Relaxed structures from a DFT study of Fe on Zn's site in MgZnO2 (Pmc21)

They can include metastable forms and reference structures, such as a clean host or a free molecule. Learned potentials proposed many of the starting structures, and made any amorphous part.

A periodic cell (FeMg40O80Zn39, atomic moments summing to 3.9 μB), relaxed in r2SCAN:
160
Lattice="13.0582 0 0 6.5291 5.614 -10.3053 6.5291 11.228 5.1527" pbc="T T T"
Mg 6.522 4.64 -7.737
Mg 9.8 4.664 -7.727
Mg 13.06 4.658 -7.729
Mg 16.321 4.655 -7.73
Fe 8.134 7.478 -7.685
Zn 11.44 7.495 -7.736
Zn 14.69 7.487 -7.731
Zn 17.934 7.49 -7.738
Mg 9.802 10.282 -7.726
Mg 13.064 10.277 -7.729
Mg 16.327 10.276 -7.729
Mg 19.593 10.278 -7.722
O 6.502 6.518 -7.141
O 9.819 6.544 -7.123
O 13.062 6.532 -7.128
O 16.318 6.528 -7.127
O 11.432 9.374 -7.141
O 14.695 9.369 -7.142
O 17.96 9.367 -7.139
O 21.234 9.378 -7.117
O 13.055 12.146 -7.122
O 16.318 12.145 -7.121
O 19.584 12.148 -7.121
O 22.849 12.15 -7.123
Zn 4.891 3.742 -5.151
Zn 8.166 3.744 -5.154
Zn 11.431 3.747 -5.153
Zn 14.691 3.746 -5.154
Mg 6.518 6.562 -5.155
Mg 13.059 6.57 -5.155
Mg 16.317 6.569 -5.154
Zn 24.478 14.968 -5.151
Mg 9.801 6.57 -5.148
Zn 8.161 9.365 -5.123
Zn 11.423 9.362 -5.148
Zn 14.687 9.361 -5.149
Zn 17.951 9.361 -5.146
Mg 13.057 12.185 -5.149
Mg 16.323 12.185 -5.148
Mg 19.586 12.187 -5.148
Mg 22.852 12.185 -5.149
Zn 14.69 14.969 -5.15
Zn 17.952 14.971 -5.147
Zn 21.216 14.971 -5.148
O 6.53 4.692 -4.555
O 9.795 4.698 -4.55
O 8.155 7.468 -4.579
O 11.43 7.479 -4.564
O 14.688 7.477 -4.566
O 17.951 7.475 -4.571
O 11.425 13.087 -4.56
O 14.69 13.087 -4.56
O 17.954 13.089 -4.559
O 21.22 13.088 -4.56
O 13.054 15.918 -4.554
O 13.061 4.699 -4.547
O 16.321 4.698 -4.547
O 9.795 10.314 -4.539
O 13.057 10.312 -4.545
O 16.32 10.312 -4.546
O 19.584 10.313 -4.543
O 16.32 15.924 -4.546
O 19.585 15.926 -4.549
O 22.849 15.925 -4.55
Zn 4.898 1.866 -2.568
Zn 8.164 1.867 -2.571
Zn 11.429 1.869 -2.574
Zn 14.693 1.867 -2.57
Mg 6.529 4.655 -2.581
Mg 9.795 4.655 -2.577
Mg 13.06 4.657 -2.575
Mg 16.321 4.656 -2.574
Zn 8.154 7.481 -2.581
Zn 11.423 7.485 -2.575
Zn 14.684 7.485 -2.577
Zn 17.95 7.483 -2.579
Mg 9.796 10.271 -2.568
Mg 13.059 10.273 -2.572
Mg 16.324 10.271 -2.573
Mg 19.586 10.271 -2.57
Zn 11.432 13.088 -2.568
Zn 14.7 13.097 -2.567
Zn 17.961 13.095 -2.567
Zn 21.226 13.093 -2.568
O 4.897 3.753 -1.991
O 8.162 3.752 -1.992
O 11.427 3.752 -1.987
O 14.69 3.75 -1.981
O 6.526 6.528 -1.978
O 9.789 6.53 -1.98
O 13.055 6.53 -1.972
O 16.319 6.531 -1.977
O 8.162 9.362 -1.99
O 11.428 9.366 -1.984
O 14.691 9.367 -1.987
O 17.955 9.363 -1.988
O 9.797 12.141 -1.965
O 13.066 12.144 -1.966
O 16.327 12.142 -1.967
O 19.592 12.142 -1.967
O 11.421 14.973 -1.988
O 14.693 14.986 -1.99
O 17.958 14.98 -1.988
O 21.219 14.978 -1.99
Mg 13.047 0.945 -0.009
Mg 3.261 0.951 0.004
Mg 6.527 0.956 0
Mg 9.788 0.955 -0.002
Zn 4.898 3.75 -0.001
Zn 8.165 3.748 -0.002
Zn 11.431 3.748 0.003
Zn 14.691 3.732 0.012
Mg 6.528 6.57 -0.004
Mg 9.793 6.57 -0.004
Mg 13.059 6.568 0
Mg 16.321 6.569 -0.004
Zn 8.166 9.355 0.003
Zn 11.43 9.357 0.007
Zn 14.695 9.357 0.005
Zn 17.959 9.356 0.004
Mg 9.797 12.182 0.007
Mg 13.062 12.182 0.007
Mg 16.327 12.182 0.006
Mg 19.591 12.183 0.006
O 1.618 1.84 0.595
O 4.894 1.865 0.581
O 8.159 1.864 0.585
O 11.421 1.86 0.581
O 3.263 4.697 0.607
O 6.532 4.698 0.603
O 9.796 4.698 0.602
O 13.064 4.696 0.611
O 8.161 7.472 0.585
O 11.426 7.472 0.588
O 14.69 7.473 0.588
O 17.954 7.471 0.587
O 9.796 10.309 0.606
O 13.062 10.309 0.608
O 16.326 10.309 0.606
O 19.591 10.308 0.602
O 11.429 13.088 0.592
O 14.695 13.089 0.59
O 17.959 13.091 0.588
O 21.223 13.091 0.59
Zn 4.895 7.484 2.578
Zn 8.156 7.481 2.576
Zn 11.419 7.482 2.579
Zn 14.685 7.486 2.579
Mg 6.53 10.268 2.574
Mg 9.793 10.27 2.579
Mg 13.057 10.269 2.581
Mg 16.323 10.269 2.578
O 8.161 9.363 3.164
O 11.424 9.364 3.167
O 14.69 9.367 3.167
O 17.956 9.366 3.164
O 9.794 12.141 3.183
O 13.06 12.142 3.181
O 16.325 12.142 3.179
O 19.588 12.139 3.175

A periodic cell (FeMg40O80Zn39, charge +1, atomic moments summing to 4.8 μB), relaxed in r2SCAN:
160
Lattice="13.0582 0 0 6.5291 5.614 -10.3053 6.5291 11.228 5.1527" pbc="T T T"
Mg 6.529 4.637 -7.726
Mg 9.793 4.637 -7.726
Mg 13.058 4.654 -7.729
Mg 16.322 4.655 -7.729
Fe 8.16 7.483 -7.711
Zn 11.462 7.506 -7.732
Zn 14.686 7.486 -7.722
Zn 17.913 7.506 -7.734
Mg 9.809 10.293 -7.721
Mg 13.061 10.281 -7.724
Mg 16.317 10.281 -7.724
Mg 19.569 10.293 -7.721
O 21.218 9.297 -7.16
O 13.046 6.528 -7.118
O 16.329 6.529 -7.119
O 6.592 6.572 -7.141
O 9.727 6.572 -7.14
O 11.419 9.367 -7.134
O 14.689 9.365 -7.136
O 17.958 9.366 -7.135
O 13.056 12.148 -7.118
O 16.319 12.149 -7.118
O 19.589 12.146 -7.117
O 22.844 12.146 -7.117
Zn 14.69 3.747 -5.159
Zn 14.688 14.971 -5.155
Zn 4.883 3.74 -5.143
Zn 8.159 3.735 -5.135
Zn 11.435 3.741 -5.143
Mg 6.52 6.564 -5.118
Mg 9.799 6.564 -5.117
Mg 13.061 6.567 -5.142
Mg 16.316 6.567 -5.142
Zn 8.159 9.368 -5.098
Zn 11.434 9.363 -5.137
Zn 14.686 9.36 -5.143
Zn 17.94 9.363 -5.138
Mg 13.06 12.192 -5.145
Mg 16.32 12.192 -5.145
Mg 19.585 12.198 -5.144
Mg 22.852 12.198 -5.143
Zn 17.952 14.975 -5.15
Zn 21.216 14.977 -5.148
Zn 24.48 14.976 -5.149
O 6.523 4.697 -4.555
O 9.796 4.697 -4.555
O 8.16 7.474 -4.586
O 11.425 7.475 -4.573
O 14.688 7.476 -4.563
O 17.953 7.475 -4.574
O 9.789 10.312 -4.56
O 19.587 10.312 -4.561
O 11.428 13.098 -4.555
O 14.69 13.099 -4.552
O 17.953 13.098 -4.555
O 21.219 13.096 -4.558
O 13.063 4.696 -4.542
O 16.316 4.697 -4.541
O 13.057 10.317 -4.543
O 16.318 10.317 -4.544
O 13.061 15.935 -4.534
O 16.316 15.936 -4.534
O 19.582 15.929 -4.545
O 22.852 15.929 -4.545
Zn 4.901 1.867 -2.574
Zn 8.165 1.865 -2.564
Zn 11.431 1.867 -2.575
Zn 14.695 1.861 -2.603
Mg 6.528 4.651 -2.576
Mg 9.795 4.652 -2.576
Mg 13.059 4.654 -2.574
Mg 16.321 4.654 -2.572
Zn 8.156 7.485 -2.57
Zn 11.429 7.487 -2.572
Zn 14.686 7.49 -2.571
Zn 17.945 7.486 -2.573
Mg 9.799 10.275 -2.575
Mg 13.061 10.277 -2.568
Mg 16.32 10.277 -2.568
Mg 19.583 10.275 -2.575
Zn 11.436 13.1 -2.564
Zn 14.697 13.096 -2.562
Zn 17.958 13.1 -2.564
Zn 21.226 13.099 -2.568
O 4.894 3.749 -1.982
O 11.429 3.749 -1.983
O 14.69 3.734 -1.972
O 8.162 3.752 -1.985
O 6.526 6.529 -1.987
O 9.79 6.531 -1.987
O 13.057 6.525 -1.972
O 16.317 6.526 -1.972
O 8.162 9.367 -2.003
O 11.428 9.367 -1.99
O 14.691 9.368 -1.982
O 17.954 9.366 -1.99
O 9.802 12.147 -1.979
O 19.59 12.147 -1.979
O 13.064 12.15 -1.963
O 16.327 12.15 -1.963
O 11.428 14.994 -1.98
O 14.69 14.992 -1.975
O 17.952 14.993 -1.98
O 21.219 14.986 -1.992
Mg 3.279 0.944 -0.011
Mg 13.046 0.943 -0.011
Mg 6.531 0.956 0.002
Mg 9.794 0.956 0.002
Zn 8.164 3.746 0.004
Zn 4.904 3.75 0.001
Zn 11.422 3.75 -0.001
Zn 14.692 3.775 -0.008
Mg 6.528 6.572 -0.005
Mg 9.795 6.572 -0.005
Mg 13.059 6.571 0.001
Mg 16.322 6.572 0.002
Zn 8.167 9.361 -0.004
Zn 11.432 9.358 0.005
Zn 14.695 9.358 0.009
Zn 17.958 9.358 0.005
Mg 9.798 12.181 -0.008
Mg 13.061 12.181 0.009
Mg 16.327 12.182 0.01
Mg 19.59 12.181 -0.008
O 4.887 1.861 0.6
O 8.162 1.861 0.596
O 11.438 1.861 0.599
O 3.259 4.687 0.618
O 6.528 4.697 0.606
O 9.797 4.697 0.606
O 13.065 4.687 0.619
O 8.162 7.477 0.581
O 11.428 7.473 0.59
O 14.691 7.471 0.593
O 17.954 7.472 0.59
O 9.797 10.312 0.599
O 13.061 10.309 0.608
O 16.328 10.309 0.608
O 19.592 10.311 0.599
O 11.425 13.088 0.592
O 14.694 13.087 0.598
O 17.963 13.088 0.592
O 21.223 13.091 0.575
O 1.633 1.857 0.689
Zn 4.897 7.488 2.581
Zn 8.157 7.485 2.573
Zn 11.419 7.488 2.581
Zn 14.687 7.496 2.582
Mg 6.532 10.269 2.57
Mg 9.791 10.269 2.571
Mg 13.056 10.272 2.58
Mg 16.325 10.273 2.58
O 8.161 9.368 3.167
O 11.422 9.37 3.17
O 14.69 9.372 3.17
O 17.959 9.37 3.17
O 9.787 12.147 3.186
O 13.057 12.146 3.186
O 16.33 12.147 3.186
O 19.601 12.147 3.187

A periodic cell (FeMg16O32Zn15, charge +1, net moment 5 μB), relaxed in HSE06:
64
Lattice="-6.5291 5.614 5.1527 -6.5291 5.614 -5.1527 -6.5291 -5.614 5.1527" pbc="T T T"
Mg -6.53 4.638 -2.581
O -8.162 3.759 -1.988
O -4.898 3.762 -1.982
O -9.784 6.522 -1.973
Mg -9.78 0.946 -0.019
Mg -6.528 0.964 0.002
Mg -3.267 0.963 0.001
Zn -8.165 3.744 -0.002
Zn -4.899 3.739 0.008
Zn -11.428 3.776 -0.019
Mg -13.057 6.568 0.005
Mg -9.799 6.568 0.005
Zn -11.428 9.352 -0.004
O -8.173 1.86 0.595
O -4.898 1.862 0.599
O -13.053 4.687 0.608
O -9.802 4.687 0.609
O -6.536 4.698 0.593
O -11.428 7.476 0.591
O -13.055 10.319 0.606
O -11.427 1.856 0.684
Mg -9.795 -0.977 2.571
Mg -6.531 -0.96 2.567
Mg -3.266 -0.961 2.568
Zn -14.727 1.887 2.569
Fe -11.427 1.873 2.581
Zn -8.129 1.886 2.568
Zn -4.899 1.865 2.584
Mg -13.078 4.674 2.576
Mg -9.778 4.673 2.576
Mg -6.528 4.655 2.572
Zn -14.687 7.488 2.576
Zn -11.428 7.492 2.576
O -11.428 3.677 3.134
O -8.163 -1.856 3.163
O -4.899 -1.875 3.164
O -6.542 0.908 3.18
O -12.984 0.96 3.154
O -9.871 0.959 3.153
O -8.166 3.749 3.167
O -4.898 3.748 3.164
O -14.69 3.751 3.167
O -16.33 6.536 3.171
O -13.056 6.533 3.18
O -9.8 6.532 3.18
Mg -6.546 -4.668 5.135
Zn -8.161 -1.871 5.15
Mg -13.07 0.953 5.178
Mg -9.786 0.953 5.178
Zn -14.701 3.745 5.157
Zn -8.154 3.745 5.157
Zn -11.428 3.755 5.19
O -8.154 -3.754 5.748
O -9.791 -0.916 5.744
O -14.694 1.861 5.738
O -11.428 1.862 5.71
O -8.162 1.862 5.737
O -13.057 4.695 5.739
O -9.799 4.695 5.74
O -16.329 4.705 5.758
Mg -9.799 -0.959 7.723
Zn -14.697 1.872 7.729
Zn -11.427 1.864 7.708
O -13.053 0.922 8.324

A periodic cell (FeMg16O32Zn15, net moment 4 μB), relaxed in HSE06:
64
Lattice="-6.5291 5.614 5.1527 -6.5291 5.614 -5.1527 -6.5291 -5.614 5.1527" pbc="T T T"
Mg -6.543 4.66 -2.578
O -8.168 3.753 -1.986
O -4.901 3.768 -1.99
O -9.805 6.531 -1.971
Mg -13.053 0.958 -0.001
Mg -9.786 0.953 -0.015
Mg -6.528 0.959 -0.005
Mg -3.265 0.959 -0.004
Zn -11.424 3.728 0
Zn -8.167 3.744 0.001
Zn -4.899 3.744 -0.001
Mg -13.056 6.571 0.002
Mg -9.8 6.572 0.004
Zn -11.428 9.361 -0.001
O -11.413 1.846 0.575
O -8.158 1.861 0.584
O -4.897 1.862 0.588
O -13.054 4.694 0.596
O -9.8 4.696 0.603
O -6.532 4.695 0.601
O -11.428 7.48 0.592
O -13.061 10.313 0.601
Mg -9.783 -0.972 2.569
Mg -6.529 -0.956 2.577
Mg -3.268 -0.954 2.579
Fe -11.42 1.846 2.615
Zn -14.714 1.875 2.573
Zn -8.141 1.875 2.571
Zn -4.899 1.872 2.577
Mg -13.066 4.668 2.571
Mg -9.804 4.66 2.578
Mg -6.534 4.658 2.575
Zn -14.692 7.488 2.576
Zn -11.428 7.494 2.578
O -8.154 -1.867 3.166
O -4.898 -1.865 3.158
O -13.101 0.919 3.189
O -9.755 0.902 3.166
O -6.523 0.916 3.181
O -14.695 3.756 3.162
O -11.443 3.78 3.185
O -8.167 3.756 3.163
O -4.9 3.756 3.162
O -16.322 6.528 3.164
O -13.06 6.539 3.175
O -9.799 6.534 3.175
Mg -9.783 0.955 5.147
Zn -8.16 -1.872 5.152
Mg -13.073 0.954 5.162
Zn -14.692 3.742 5.152
Zn -8.163 3.745 5.153
Zn -11.428 3.754 5.165
O -8.163 -3.753 5.738
O -9.794 -0.917 5.748
O -14.698 1.864 5.748
O -11.426 1.855 5.726
O -8.159 1.863 5.741
O -16.323 4.697 5.75
O -13.065 4.702 5.757
O -9.792 4.702 5.759
Mg -9.797 -0.957 7.722
Zn -14.691 1.867 7.735
Zn -11.428 1.866 7.725
O -13.059 0.914 8.328

A periodic cell (FeMg16O32Zn15, charge +2, net moment 2 μB), relaxed in HSE06 with forces of up to 0.18 eV/Å left:
64
Lattice="-6.5291 5.614 5.1527 -6.5291 5.614 -5.1527 -6.5291 -5.614 5.1527" pbc="T T T"
Mg -6.502 4.613 -2.596
O -4.901 3.734 -1.972
O -8.148 3.775 -2
O -9.765 6.521 -1.97
Mg -9.749 0.923 0.011
Mg -6.519 0.963 -0.006
Mg -3.271 0.963 -0.006
Zn -4.901 3.732 0.016
Zn -8.156 3.751 -0.016
Zn -11.429 3.86 -0.027
Mg -13.064 6.573 0.008
Mg -9.788 6.571 0.01
Zn -11.432 9.338 -0.021
O -8.163 1.866 0.593
O -4.895 1.858 0.604
O -13.067 4.683 0.599
O -9.796 4.682 0.611
O -6.535 4.711 0.589
O -11.427 7.467 0.583
O -13.054 10.312 0.607
O -11.408 1.857 0.866
Mg -9.813 -1.034 2.546
Zn -14.766 1.924 2.544
Zn -8.084 1.908 2.543
Mg -6.539 -0.964 2.567
Mg -3.259 -0.958 2.561
Fe -11.391 1.887 2.619
Zn -4.897 1.857 2.584
Mg -13.126 4.692 2.556
Mg -9.769 4.682 2.568
Mg -6.53 4.663 2.577
Zn -14.695 7.495 2.575
Zn -11.432 7.473 2.567
O -9.959 0.929 3.093
O -12.854 1.02 3.111
O -11.48 3.635 3.066
O -8.17 -1.862 3.156
O -4.896 -1.876 3.178
O -6.553 0.902 3.184
O -8.177 3.743 3.165
O -4.909 3.739 3.154
O -14.707 3.753 3.168
O -13.067 6.534 3.175
O -9.798 6.527 3.175
O -16.337 6.551 3.205
Zn -8.178 -1.87 5.138
Mg -6.557 -4.682 5.161
Mg -9.793 0.943 5.19
Mg -13.047 0.961 5.204
Zn -14.701 3.738 5.155
Zn -8.156 3.745 5.158
Zn -11.437 3.766 5.218
O -8.151 -3.754 5.748
O -9.795 -0.913 5.75
O -14.675 1.856 5.732
O -11.416 1.877 5.704
O -8.177 1.86 5.728
O -16.333 4.686 5.748
O -13.059 4.692 5.734
O -9.808 4.691 5.725
Mg -9.817 -0.945 7.734
Zn -14.69 1.864 7.73
Zn -11.421 1.865 7.714
O -13.039 0.933 8.352

A periodic cell (FeMg16O32Zn15, charge +2, net moment 4 μB), relaxed in HSE06 with forces of up to 0.16 eV/Å left:
64
Lattice="-6.5291 5.614 5.1527 -6.5291 5.614 -5.1527 -6.5291 -5.614 5.1527" pbc="T T T"
Mg -6.523 4.629 -2.568
O -4.906 3.743 -1.971
O -8.162 3.759 -1.996
O -9.779 6.52 -1.966
Mg -9.724 0.923 -0.016
Mg -6.506 0.962 -0.013
Mg -3.263 0.962 -0.003
Zn -4.906 3.733 0.018
Zn -8.156 3.75 -0.014
Zn -11.415 3.878 -0.047
Mg -13.065 6.571 0.009
Mg -9.791 6.581 0.013
Zn -11.433 9.344 -0.011
O -8.146 1.864 0.588
O -4.887 1.858 0.606
O -13.058 4.678 0.599
O -9.79 4.693 0.609
O -6.538 4.702 0.603
O -11.432 7.472 0.588
O -13.052 10.322 0.622
O -11.358 1.885 0.794
Mg -9.812 -1.032 2.546
Zn -8.069 1.919 2.535
Mg -6.543 -0.962 2.561
Mg -3.261 -0.958 2.56
Zn -14.762 1.909 2.566
Fe -11.409 1.873 2.578
Zn -4.898 1.858 2.585
Mg -13.12 4.683 2.56
Mg -9.775 4.674 2.568
Mg -6.529 4.663 2.584
Zn -14.691 7.49 2.567
Zn -11.43 7.48 2.572
O -9.942 0.948 3.078
O -11.473 3.625 3.077
O -8.171 -1.858 3.163
O -4.901 -1.872 3.164
O -6.552 0.903 3.184
O -12.93 0.991 3.166
O -8.176 3.744 3.172
O -4.908 3.739 3.163
O -14.71 3.751 3.168
O -16.33 6.543 3.186
O -13.063 6.529 3.169
O -9.801 6.523 3.18
Zn -8.172 -1.871 5.141
Mg -6.553 -4.681 5.15
Mg -9.802 0.947 5.192
Mg -13.067 0.953 5.201
Zn -14.7 3.735 5.156
Zn -8.152 3.748 5.164
Zn -11.437 3.751 5.23
O -9.794 -0.916 5.739
O -11.427 1.868 5.716
O -8.178 1.86 5.72
O -16.332 4.695 5.748
O -13.057 4.691 5.728
O -9.808 4.687 5.724
O -8.141 -3.754 5.761
O -14.685 1.863 5.75
Mg -9.819 -0.95 7.724
Zn -14.696 1.866 7.74
Zn -11.419 1.865 7.717
O -13.041 0.935 8.348

A periodic cell (FeMg16O32Zn15, charge -2, net moment 2 μB), relaxed in HSE06 with forces of up to 0.21 eV/Å left:
64
Lattice="-6.5291 5.614 5.1527 -6.5291 5.614 -5.1527 -6.5291 -5.614 5.1527" pbc="T T T"
Mg -9.8 4.68 -2.566
Mg -6.528 4.675 -2.565
O -4.918 3.698 -2.002
O -8.175 3.754 -1.992
O -9.82 6.548 -1.98
Mg -6.534 0.941 -0.003
Mg -3.265 0.941 -0.008
Mg -13.04 0.96 0.05
Mg -9.802 0.964 0.018
Zn -11.421 3.739 0.022
Zn -4.897 3.738 -0.015
Zn -8.156 3.756 0.003
Mg -9.793 6.581 -0.012
Zn -11.443 9.356 -0.004
O -11.42 1.875 0.541
O -4.9 1.848 0.571
O -8.148 1.865 0.56
O -13.083 4.712 0.565
O -9.784 4.72 0.583
O -6.516 4.705 0.599
O -11.44 7.465 0.571
O -13.061 10.303 0.617
Mg -9.804 -1.062 2.538
Mg -13.132 4.693 2.531
Mg -6.552 -0.936 2.59
Zn -14.667 1.849 2.576
Zn -8.268 1.924 2.566
Zn -4.927 1.865 2.564
Mg -9.785 4.607 2.566
Mg -16.334 4.658 2.592
Mg -6.492 4.693 2.566
Zn -11.435 7.428 2.567
Zn -14.709 7.496 2.571
Fe -11.039 2.075 2.747
O -8.156 -1.91 3.151
O -4.907 -1.832 3.161
O -9.746 0.724 3.213
O -13.108 0.893 3.179
O -6.587 0.95 3.151
O -14.713 3.747 3.156
O -4.897 3.747 3.161
O -8.089 3.814 3.179
O -11.524 3.89 3.174
O -16.323 6.53 3.184
O -13.096 6.539 3.178
O -9.791 6.497 3.173
Zn -8.181 -1.88 5.138
Mg -13.041 0.96 5.109
Mg -6.549 0.966 5.117
Zn -14.683 3.737 5.141
Zn -8.167 3.756 5.146
Mg -9.802 0.932 5.166
Zn -11.434 3.748 5.159
O -8.173 -3.758 5.731
O -14.68 1.856 5.734
O -8.174 1.866 5.733
O -16.325 4.682 5.728
O -9.802 -0.934 5.78
O -11.426 1.863 5.773
O -13.068 4.694 5.774
O -9.8 4.694 5.768
Zn -14.681 1.821 7.725
Zn -11.428 1.887 7.77
O -13.044 0.923 8.362

A periodic cell (FeMg16O32Zn15, charge +3, net moment 1 μB), relaxed in HSE06 with forces of up to 0.11 eV/Å left:
64
Lattice="-6.5291 5.614 5.1527 -6.5291 5.614 -5.1527 -6.5291 -5.614 5.1527" pbc="T T T"
Mg -6.495 4.559 -2.616
O -4.892 3.725 -1.97
O -8.138 3.758 -2.002
O -9.767 6.504 -1.963
Zn -11.42 3.916 -0.069
Mg -9.713 0.91 -0.014
Mg -6.504 0.952 -0.02
Mg -3.281 0.953 -0.02
Zn -8.143 3.749 -0.026
Zn -4.892 3.723 0.019
Mg -13.056 6.568 0.015
Mg -9.784 6.568 0.014
Zn -11.421 9.332 -0.029
O -8.149 1.86 0.59
O -4.893 1.851 0.608
O -13.052 4.67 0.61
O -9.788 4.671 0.61
O -6.528 4.702 0.584
O -11.42 7.467 0.582
O -13.043 10.307 0.601
O -11.423 1.838 0.874
Mg -9.817 -1.057 2.537
Zn -14.861 1.958 2.51
Zn -7.972 1.962 2.509
Mg -6.544 -0.966 2.556
Mg -3.238 -0.966 2.556
Zn -4.89 1.848 2.584
Fe -11.418 1.853 2.572
Mg -13.132 4.671 2.554
Mg -9.709 4.672 2.554
Mg -6.498 4.671 2.57
Zn -14.674 7.48 2.575
Zn -11.42 7.461 2.56
O -11.419 3.477 3.035
O -12.789 1.023 3.105
O -10.057 1.022 3.107
O -4.891 3.731 3.15
O -8.173 -1.855 3.151
O -4.891 -1.871 3.156
O -6.543 0.89 3.19
O -14.704 3.745 3.17
O -8.136 3.747 3.17
O -16.326 6.547 3.193
O -13.046 6.505 3.165
O -9.793 6.505 3.165
Mg -6.6 -4.705 5.142
Zn -8.168 -1.865 5.127
Zn -14.702 3.734 5.159
Zn -8.139 3.734 5.159
Mg -13.049 0.958 5.252
Mg -9.793 0.958 5.256
Zn -11.42 3.748 5.327
O -8.165 -3.753 5.742
O -9.785 -0.913 5.735
O -14.678 1.858 5.733
O -11.421 1.868 5.736
O -8.162 1.858 5.732
O -13.048 4.681 5.717
O -9.793 4.682 5.717
O -16.328 4.694 5.755
Mg -9.812 -0.944 7.722
Zn -14.694 1.867 7.728
Zn -11.421 1.859 7.74
O -13.044 0.933 8.348

A periodic cell (FeMg16O32Zn15, charge +3, net moment 3 μB), relaxed in HSE06 with forces of up to 0.15 eV/Å left:
64
Lattice="-6.5291 5.614 5.1527 -6.5291 5.614 -5.1527 -6.5291 -5.614 5.1527" pbc="T T T"
Mg -6.488 4.543 -2.608
Mg -9.766 4.653 -2.596
O -4.892 3.697 -1.961
O -8.142 3.756 -2.002
O -9.767 6.51 -1.965
Zn -11.42 3.942 -0.069
Mg -9.717 0.904 -0.008
Mg -6.507 0.956 -0.026
Mg -3.274 0.956 -0.025
Zn -8.143 3.748 -0.028
Zn -4.891 3.713 0.024
Mg -13.065 6.577 0.01
Mg -9.776 6.577 0.01
Zn -11.42 9.326 -0.024
O -4.891 1.84 0.611
O -8.155 1.86 0.592
O -13.062 4.682 0.597
O -9.779 4.682 0.597
O -6.526 4.689 0.597
O -11.42 7.459 0.582
O -13.042 10.299 0.604
O -11.421 1.87 0.878
Mg -9.825 -1.072 2.544
Zn -14.866 1.965 2.507
Zn -7.968 1.969 2.505
Mg -13.109 4.686 2.547
Mg -9.731 4.685 2.547
Mg -6.546 -0.961 2.557
Zn -4.89 1.849 2.583
Fe -11.423 1.868 2.598
Mg -6.5 4.662 2.581
Zn -11.42 7.446 2.562
Zn -14.69 7.483 2.574
O -11.419 3.576 3.012
O -12.789 0.952 3.107
O -10.058 0.954 3.108
O -8.17 -1.857 3.151
O -4.891 -1.863 3.155
O -6.543 0.896 3.188
O -14.685 3.749 3.168
O -4.89 3.726 3.159
O -8.154 3.75 3.168
O -16.335 6.542 3.196
O -13.061 6.519 3.16
O -9.778 6.519 3.161
Mg -6.594 -4.711 5.145
Zn -8.169 -1.866 5.125
Mg -13.042 0.938 5.246
Mg -9.8 0.939 5.249
Zn -14.694 3.735 5.158
Zn -8.147 3.735 5.157
Zn -11.42 3.764 5.316
O -8.156 -3.753 5.745
O -9.787 -0.925 5.75
O -14.664 1.857 5.728
O -11.422 1.875 5.724
O -8.177 1.857 5.727
O -13.052 4.689 5.721
O -9.789 4.689 5.721
O -16.328 4.686 5.757
Mg -9.809 -0.953 7.733
Zn -14.68 1.87 7.727
Zn -11.421 1.868 7.736
O -13.035 0.929 8.35

A periodic cell (FeMg16O32Zn15, charge -2, net moment 4 μB), relaxed in HSE06:
64
Lattice="-6.5291 5.614 5.1527 -6.5291 5.614 -5.1527 -6.5291 -5.614 5.1527" pbc="T T T"
Mg -6.538 4.663 -2.571
O -8.168 3.754 -1.99
O -4.903 3.758 -1.993
O -9.804 6.523 -1.967
Mg -9.781 0.949 -0.021
Mg -13.047 0.959 0.008
Mg -6.527 0.958 -0.003
Mg -3.263 0.96 -0.001
Zn -11.422 3.742 0.001
Zn -8.165 3.753 0.002
Zn -4.9 3.753 0
Mg -9.799 6.572 0.003
Zn -11.43 9.365 0
O -11.402 1.854 0.574
O -8.159 1.863 0.578
O -4.896 1.865 0.581
O -13.058 4.703 0.599
O -9.797 4.706 0.61
O -6.533 4.703 0.613
O -11.429 7.48 0.586
O -13.06 10.32 0.612
Mg -9.787 -0.982 2.567
Mg -6.528 -0.958 2.58
Mg -3.27 -0.956 2.579
Zn -14.71 1.868 2.573
Fe -11.402 1.859 2.62
Zn -8.143 1.867 2.567
Zn -4.899 1.865 2.572
Mg -13.078 4.676 2.568
Mg -9.807 4.665 2.579
Mg -6.536 4.656 2.582
Zn -14.695 7.485 2.569
Zn -11.43 7.483 2.578
O -8.155 -1.872 3.16
O -4.898 -1.87 3.158
O -13.095 0.915 3.196
O -9.76 0.882 3.168
O -6.525 0.908 3.183
O -4.904 3.75 3.161
O -14.697 3.753 3.159
O -11.455 3.783 3.172
O -8.175 3.75 3.159
O -16.324 6.523 3.165
O -13.066 6.536 3.181
O -9.798 6.529 3.183
Mg -9.786 0.948 5.147
Zn -8.162 -1.866 5.15
Mg -13.069 0.952 5.161
Mg -6.527 0.957 5.151
Zn -14.689 3.749 5.151
Zn -11.43 3.764 5.164
Zn -8.163 3.755 5.153
O -8.157 -3.752 5.735
O -14.696 1.864 5.74
O -11.424 1.862 5.713
O -8.161 1.865 5.728
O -9.793 -0.913 5.757
O -16.323 4.702 5.753
O -13.064 4.709 5.764
O -9.793 4.709 5.762
Mg -9.801 -0.96 7.726
Zn -14.688 1.856 7.732
Zn -11.428 1.861 7.716
O -13.054 0.909 8.339
